Calculated properties

compound, system, theory, remark, C_Q (e²qQ/h) of ¹⁷O [MHz]
amorphous InGaZnO4 (cooled at 270 K/ps), "O atom (bonded to 1 In, 1 Ga and 2 Zn at 1.89 to 2.35 Å), defect-free, quenched sample 2", HSE06 on r²SCAN geometries, such values missed their lab check; a learned potential made the glass, 3.73